hexagonal AgCuAl2 (P-6m2) was studied in r2SCAN meta-GGA, where its density of states within about 0.4 eV of the Fermi level equals 0.233 states/eV per atom.

Within r2SCAN+rVV10, trigonal TiSeS (P-3m1) is found to have a density of states within about 0.4 eV of the Fermi level of 0.234 states/eV per atom.

A Hf atom occupying a Nb lattice site (Hf_{Nb}) (site 5 of 6) in monoclinic ordered NbAs0.5P0.5 (Cm) (16.7% Hf-doped) was studied in r2SCAN meta-GGA (remark: doubtful), where its density of states within about 0.4 eV of the Fermi level equals 0.384 states/eV per atom.

Bi substituting for Te (site 3 of 8) in TiMo3Te8 (Pm) (12.5% Bi) was studied in r2SCAN+D3(BJ), where its density of states within about 0.4 eV of the Fermi level equals 0.511 states/eV per atom.

Within r2SCAN+D3(BJ), a Bi atom occupying a S lattice site (Bi_{S}) (site 1 of 4) in monoclinic NbMoS4 (Cm) (1-in-24 replacement) is found to have a density of states within about 0.4 eV of the Fermi level of 0.373 states/eV per atom.

Within DFT (PBE), cubic LiCu3 (Pm-3m) is found to have a density of states within about 0.4 eV of the Fermi level of 0.300 states/eV per atom and an energy of mixing from Li and Cu in the Fm-3m structure of -38.78 meV/atom.

Pt (R-3m) (under +2.4% of biaxial strain in the (111) plane) was studied in DFT (PBE), where its density of states within about 0.4 eV of the Fermi level equals 1.480 states/eV per atom.

Within DFT (PBE), a neutral Co-on-Ge antisite (Co_{Ge}) (next to 6 Co and 4 Ni) in monoclinic ordered CoNiSi0.5Ge0.5 (Pm) (24-atom supercell) is found to have a density of states within about 0.4 eV of the Fermi level of 0.852 states/eV per atom, a spin polarisation near the Fermi level of -37.93 %, a net spin moment of the cell of 8.884 μB and a largest spin moment on one atom of 1.943 μB.